First-principles data

When the orthorhombic WMoGe4 (0 1 0) surface (No. 65) (12.3 Å film) is calculated with DFT (PBEsol), the surface energy σ is 1.77 J/m^2.